DFT results

At the r2SCAN molecular dynamics level, the recoil ejection of GeH2 from the surface of H-terminated Si0.5Ge0.5(100)-(2×1) (one H per dimer atom) after addition of 0.8 HCl per nm² (kick along the outward normal to the group GeH2 as a whole, which has 1 Ge-Si and 1 Ge-Ge bonds to the surface and whose Ge lies 1.76 Å below the highest atom, 1.22 nm² cell at 0 K, one trajectory after a recoil of 5.417 eV) shows a magnetic moment within the GeH2's atomic spheres (at 13.99 fs) of 0.00 μB, a magnetic moment within the GeH2's atomic spheres (at 31.59 fs) of 0.00 μB, a magnetic moment within the GeH2's atomic spheres (at 51.39 fs) of 0.00 μB, a magnetic moment within the GeH2's atomic spheres (at 82.85 fs) of 0.00 μB and a magnetic moment within the GeH2's atomic spheres (at 142.75 fs) of 0.00 μB.